First-principles data

When a (1 0 3) slab of Al<sub>4</sub>FeMn<sub>3</sub> (space group P4/mmm, no. 123) is calculated with DFT (r2SCAN), the E<sub>surf</sub> is 1.71 J/m^2.